First-principles data

Within PW91, CoRh₄Fe₅ (P4/m, tetragonal) is found to have a largest on-site spin moment of 3.082 Bohr magnetons. Substitutional Ba on the K site (Ba_K) in LiKTe (P4/nmm, tetragonal) (1-in-8 replacement) was studied in GGA-PBEsol (remark: doubtful: the moment doesn't fit the electron count, so bands are partly filled on this k-mesh), where its net spin magnetisation per cell equals 0.829 Bohr magnetons and its largest on-site spin moment equals 0.049 Bohr magnetons. A 2D sheet of Re₂WS₆ was studied in GGA-PBEsol, where its work function Φ equals 4.20 eV. The (110) surface of zinc-blende CdSe (F-43m) (6.5 Å film) was studied in GGA-PBEsol, where its surface energy γ equals 0.37 J/m^2. NaH(001) surface (Fm3̄m, cubic) (7.2 Å thick film) was studied in HSE06@PBE, where its computed lowest direct bandgap equals 5.229 eV. Within GGA-PBEsol, IrRhAl2 (P4/mmm) is found to have an average DOS within approximately ±0.4 eV of the Fermi level of 0.304 states/eV per atom. Within GGA-PBE, zinc-blende InP is found to have a cell length a of 5.959 angstrom, a volumetric mass density of 4.576 g/cm3, a mean nearest-neighbor separation of 2.580 angstrom and a closest atom–atom distance of 2.580 angstrom. Experimentally, InP (F-43m) has a = 5.869 Å (298 K) and a density of 4787 kg/m³ (cubic -43m). Within SevenNet-0 (machine-learned potential), HgPdCs₂ICl₅ (I4mm, tetragonal) (remark: doubtful: the cell and its end members may not have kept one structure) is found to have a Cs₂PdHgCl₆–Cs₂PdHgI₆ mixing energy (I4/mmm endmembers as reference) of 12.36 meV atom⁻¹.